First-principles data

cubic Zr4RuOs3Fe4Sn4 (#215) | HISS | E_mix (ref. ZrRuFeSn and ZrOsFeSn, both P-43m) -7.404 meV/atom
hexagonal IrAl6Si2(10-10) slab (#189), 11.5 Å film | mBEEF (remark: doubtful) | E_vac − EF 3.8 eV
trigonal Cu2Al3 (#164), Cd_Cu, 1 in 12 | DFT-HSE06 | N(E) within ~0.4 eV of EF 0.238 states/eV per atom
Co8Al (I4/mmm) | DFT-HSE06 (remark: doubtful: it includes the strain energy of another functional's geometry) | formation enthalpy -0.2 eV/atom
hexagonal CrIr3 (#194), neutral Ir_Cr, 24-atom cell | PBEsol+DMFT | largest local d moment surviving at long times in the paramagnet 0.593 μ_B | maximum short-time (τ = 0) d-shell moment 2.133 μ_B
Co5Cu3Al2 (Pm) | DFT-PBEsol | density ρ 7.888 g/cm³ | mean nearest-neighbour distance 2.427 Å | cell parameter a 4.496 Å | unit-cell parameter b 2.543 Å | unit-cell parameter c 10.09 Å | angle β between the conventional lattice vectors a and c 100.4 deg
monoclinic Tl3SCl (#12) | rVV10 | theoretical widest band gap in the vicinity of the Fermi level 0.313 eV | theoretical E_gap (HOMO-LUMO) 0.313 eV
GeSSe (Pmm2), sheet, 1 layer | HSE06+D3 (remark: doubtful) | EA 3.6 eV
InAl3Sb4 (R3m), (11-20) surface, 11.1 Å film | DFT (LDA) | theoretical E_gap 0.6 eV
ZrMnGe, film, in (001) orientation,, about 14 Å thick (on the ordered crystal's own axes) | HSEsol (remark: doubtful) | E_vac − EF 3.2 eV
orthorhombic HfTa3Si2 (#42), neutral V_Hf, 36-atom cell | MS0 | N(E) within ~0.4 eV of EF 0.548 states/eV per atom
monoclinic SrPSe3 (#14), Bi_Se (site 2 of 3), 1 in 24 | DFT-PBEsol | net spin magnetisation per cell 1 μ_B | largest single-site spin moment (m_max) 0.209 μ_B